ordered W0.5Mo0.5Se2 in Pmmn, no. 59, 2D slab, 3 layers thick
functional: PBE+D3(BJ)
ionization energy: 4.91 eV

Ti2CSn MAX phase in P63/mmc, no. 194
functional: DFT-PBE
lattice constant a: 3.176 Å
lattice constant c: 13.80 Å
expt.: a = 3.16, c = 13.67 Å (MAX phase)

V3S4 in P63/m, no. 176, Vac_S^× defect (6-fold site), 28-site supercell, μ_S at the S-rich limit
functional: SevenNet-0 (machine-learned potential)
formation energy: 2.68 eV

ordered Cd0.5Zn0.5S in P3m1, no. 156, V_Cd^× defect, cell size N_atoms = 36
functional: DFT-PBE
remark: doubtful: the moment doesn't fit the electron count, so bands are partly filled on this k-mesh
net spin moment of the cell: 1.253 μB
largest spin moment on one atom: 0.139 μB